Simulation summary

FeCo2Pt, slab cut parallel to the (100) plane, thickness ≈ 7 Å / HISS / computed band gap 0.00 eV